formula  case  theory  Mo–OH bond length [Å]  Mo–O(water) bond distance [Å]
[Mo(OH)3(H2O)3] (solvent: water)  octahedral, quartet  B3LYP-D4/C-PCM with no outer waters  2.047  2.261